First-principles data

Formula	Space group	System	Theory	Remark	Principal ⁹¹Zr hyperfine value (smallest in size) [MHz]	Principal ⁹¹Zr hyperfine value (middle in size) [MHz]	Principal ⁹¹Zr hyperfine value (largest in size) [MHz]
HfZrO4	Pc	Si on Hf's site, polar orthorhombic phase, Hf and Zr in alternate (001) planes, charge +1, spin 1/2, about C1 symmetry, nucleus: Zr with 7 O at 2.03 to 2.27 Å, 3.73 Å from the atom with the most spin	DFT-HSE06	the isotropic part is numerically unsure by about 3 MHz; the isotropic part lacks core polarization	1.53	2.55	2.73
monoclinic ZrO2	P21/c	Cl on O's site next to a vacancy of O, charge -2, spin 1/2, on the O site with 4 Zr at a mean 2.21 Å and the O site with 3 Zr at a mean 2.09 Å, about C1 symmetry, nucleus: Zr with 7 O at 2.05 to 2.40 Å, 5.65 Å from the atom with the most spin	DFT-HSE06	hardly checked against measurements for such a metal; much of the isotropic part may be the PAW potential's error; the isotropic part is numerically unsure by about 3 MHz; the orbital term is left out, and may be large; the isotropic part lacks core polarization	-11.8	-13.8	-13.9